DFT results

With GGA-PBEsol, we obtain for a (101̄0)-oriented hexagonal RuAl₆Si₂ surface (P6̄2m) (5.8 Å film) a computed energy gap of 0.00 eV.

With GGA-PBEsol, we obtain for Sb substituting for Ti (site 2 of 4) in HfTi4S4Se6 (P3m1) (25% Sb) a DOS near EF (about ±0.4 eV) of 0.398 states/eV per atom.